Task: estimate the r2SCAN meta-GGA result for LaPtGeSi₂ in I4mm.
Answer: states at Fermi level with spin-orbit coupling 0.24 per eV per atom

Task: estimate the r2SCAN meta-GGA result for Pd₄Sn₃ in I4/mmm.
Answer: states at Fermi level with spin-orbit coupling 0.34 per eV per atom

Q: What does r2SCAN meta-GGA give for Rh3PtIn4 in I4/mmm?
A: The states at Fermi level with spin-orbit coupling is 0.45 per eV per atom.

Q: What does r2SCAN meta-GGA give for NaPbN in P-1?
A: The states at Fermi level with spin-orbit coupling is 0.49 per eV per atom.

Task: estimate the r2SCAN meta-GGA result for Ba₂Pt₃AuZn₄ in P4̄m2.
Answer: states at Fermi level with spin-orbit coupling 0.31 per eV per atom

Q: What does r2SCAN meta-GGA give for VW6Mo5 in Immm?
A: The states at Fermi level with spin-orbit coupling is 0.42 per eV per atom.

Q: What does r2SCAN meta-GGA give for Mg₄In₂Bi in I4̄2d?
A: The states at Fermi level with spin-orbit coupling is 0.43 per eV per atom.

Task: estimate the r2SCAN meta-GGA result for NiCu₁₂Au₃ in P4/mmm.
Answer: states at Fermi level with spin-orbit coupling 0.24 per eV per atom

Task: estimate the r2SCAN meta-GGA result for CrPdPt₂ in P4/mmm.
Answer: states at Fermi level with spin-orbit coupling 1.15 per eV per atom

Task: estimate the r2SCAN meta-GGA result for La₃AgAl₃Sn₂ in P6̄2m.
Answer: states at Fermi level with spin-orbit coupling 0.44 per eV per atom

Q: What does r2SCAN meta-GGA give for Tl₃Cr₂VSe₆ in C2/m?
A: The states at Fermi level with spin-orbit coupling is 0.26 per eV per atom.

Q: What does r2SCAN meta-GGA give for Ca₃Ta₃VN₈ in R3̄m?
A: The states at Fermi level with spin-orbit coupling is 0.29 per eV per atom and the cohesive energy with spin-orbit coupling is 6.12 eV/atom.